Simulation summary

Crystal, Symmetry, Case, Theory, Peak figure of merit with electrons at 300 K for the calculated lattice
chalcopyrite cadmium silicon arsenide, I-42d, -, "derived from AMSET without the carriers' screening of phonons (r2SCAN's bands fitted to HSE06's, with spin-orbit coupling), and from the phonons' Boltzmann equation (r2SCAN)", 0.0309
LiCuV2O6, R3, temperature: 300, "derived from AMSET without the carriers' screening of phonons (r2SCAN's bands fitted to HSE06's, with spin-orbit coupling), and from the phonons' Boltzmann equation (r2SCAN+U)", 0.1366
In4SnTe7, Pmn2_1, -, "derived from AMSET without the carriers' screening of phonons (r2SCAN's bands fitted to HSE06's, with spin-orbit coupling), and from the phonons' Boltzmann equation (r2SCAN+rVV10)", 0.179